Simulation summary

formula & case & theory & remark & result \\
\hline
a-InGaZnO4 at a low density of 4.75 g/cm³ & O atom (bonded to 1 In, 1 Ga and 1 Zn; to 2 In, 1 Ga and 1 Zn without the defect; 2.92 Å from the defect) at an O vacancy holding one H (charge +1; as H on metal; the missing O was bonded to 3 In; nearest metals In at 1.9 Å, In at 2.1 Å, In at 2.1 Å, Zn at 3.2 Å and Zn at 3.4 Å) & LAK on r2SCAN geometries & such values missed their lab check; a learned potential made the glass & quadrupole coupling C_Q of ¹⁷O 3.85 MHz \\
the second intermediate in the aqueous cleavage of the Si-O bond of Si(OSiH3)(OH)2-OSiH3 (a cluster model of SiO2) by acetic acid & 3 further explicit waters, etchant at 1 mol/L, associative path; at this point: adduct & B3LYP-D4/C-PCM & - & Si-O distance (bond to the leaving group) 1.861 Å \\
the reaction H2* + F* → HF* + H* on Si-terminated MnP-type RhSi(011) (axes b < a < c) & - & harmonic transition-state theory on rev-vdW-DF2 & this method missed its lab check on barriers; a lower path, on which other bonds change too, may exist & log10 of the forward rate constant in s⁻¹ (200 °C, per site at unit coverages) -6.0; log10 of the forward rate constant in s⁻¹ (300 °C, per site at unit coverages) -3.4; log10 of the forward rate constant in s⁻¹ (400 °C, per site at unit coverages) -1.5; log10 of the backward rate constant in s⁻¹ (300 °C, per site at unit coverages) 8.0 \\
the aqueous equilibrium [Ce(H2O)9]⁴⁺ + C2H4NO2⁻ ⇌ [Ce(C2H5NO2)(OH)(H2O)5]³⁺ + 3 H2O & ligand, in any protonation state: glycinate & ωB97M-V/SMD//B3LYP-D4 with no outer waters & this method missed its lab check; the method's mean absolute error on like measurements is 8.1 log units & log10 of the binding constant at 25 °C 27.1; standard Gibbs energy of reaction at 25 °C -154.5 kJ/mol \\